Computed values

When a surface Mo atom (bonded to H, 2 O and 10 Mo; 1.1 Å below the adsorbate-free surface's top heavy atom) beside adsorbed atomic H on Mo(110), with half a layer of O in threefold hollows (2×1) (coverage 0.89 per nm²) is calculated with r2SCAN+rVV10, the internuclear distance of the molybdenum-hydrogen bond is 2.03 angstrom, the smallest bonded Mo–O distance is 2.04 angstrom, the distance from Mo to its farthest bonded O neighbor is 2.06 angstrom, the shortest Mo–Mo bond is 2.64 angstrom and the maximum Mo–Mo bond length is 3.19 angstrom.